[DFT (PBEsol)] ordered RbCd0.5Zn0.5F3 (Fm-3m, cubic): bulk modulus K = 72 GPa
[r2SCAN meta-GGA] TlAlAg2S4 (I-4, tetragonal): density = 5.116 g/cc, mean nearest-neighbour distance = 2.372 angstrom, lattice parameter a = 5.829 angstrom, cell parameter along the c axis = 10.99 angstrom, average nearest-neighbor distance at the 4-coordinate Al site = 2.260 angstrom
[r2SCAN meta-GGA] HoSeH (P-6m2, hexagonal) (remark: not the ground state): formation energy = -1.50 eV atom⁻¹
[DFT (PBEsol)] Mn2YC2 (I4/mmm, tetragonal), AFM, alternating (100) planes: net magnetic moment μ = 0.00 μB/atom